gaseous MoCl(CO)4, name: tetracarbonylchloromolybdenum / PBE0-D3(BJ)//ωB97X-D3(BJ) (remark: not checked against measurements) / vertical ionisation energy (VIE) 8.49 eV / vertical electron affinity EA_v 3.12 eV / adiabatic electron affinity (AEA) 3.50 eV / anion VDE 3.83 eV
freestanding polar orthorhombic (Pmn2_1) HfO2 (110) slab with 2 cation layers, Miller indices referred to a 3.4 × 5.1 × 3.8 Å cell, clean surface / LDA on r²SCAN+rVV10 geometries (remark: not checked against measurements) / specific surface energy (mean of both faces) 1.55 J/m2 / ΔE vs. bulk monoclinic (P21/c) 1230.5 meV per cation / bulk energy of the parent phase with respect to monoclinic P21/c bulk 101.0 meV per cation / magnitude of the vacuum-level offset between the two faces 0.00 eV